Calculated properties

Rb2Na2Pb4SbAs3 (space group Cm), under biaxial strain of -1% in the (001) plane by DFT-PBEsol (remark: doubtful: the gap is so narrow that the bands may be inverted) => effective mass of electrons 0.23 m_0
BaCaMn4Sb4 (space group Pm), at the lattice parameters of BaCaMn4Bi4 by DFT (r2SCAN) => net spin moment 1.73 Bohr magnetons per atom
Ga4P2AsSb (space group P3m1), under biaxial strain of -1.5% in the (0001) plane by DFT-PBEsol => volume per atom 22.2 A^3/atom
CaAu2GeS2Se2 (space group P2_12_12) by hybrid DFT (HSE06) => ρ_calc 5.854 g/cm^3, mean NN distance 2.373 angstrom, cell length a 7.122 angstrom, length of lattice vector b 8.935 angstrom, lattice parameter c 6.497 angstrom, mean distance between the calcium site and the 6 closest atoms 3.059 angstrom
CrTiCl5 (space group Immm) by DFT (r2SCAN) => ρ_calc 2.642 g/cm^3, mean NN distance 2.350 angstrom, cell length a 4.630 angstrom, length of lattice vector b 7.881 angstrom, lattice parameter c 9.547 angstrom, average distance from the Cl site to the atoms in its nearest-neighbour shell 2.372 angstrom
C2H8FNOGe (space group P-1), at 4.5 GPa by r2SCAN+rVV10 => volume per atom 7.6 A^3/atom
Sr3Mg3SeTeS4 (space group C2) by BEEF-vdW (remark: doubtful) => effective mass of electrons 0.49 m_0
Ni5Al6 (space group Immm), under biaxial strain of +2% in the (001) plane by MVS => D(E) averaged from about 0.4 eV below to about 0.4 eV above EF 0.395 states/eV per atom
CsMgP (space group P4/nmm) by DFT (r2SCAN) => bulk modulus B 22 GPa
Fe4CoGa2 (space group R-3m) by r2SCAN-L => net spin moment 1.33 Bohr magnetons per atom
Ba4Cu8SnBiAs6 (space group I-42m) by GAM => volume per atom 22.7 A^3/atom
CIN (space group Pmmn) by DD-r2SCANH => calculated lowest direct bandgap 7.182 eV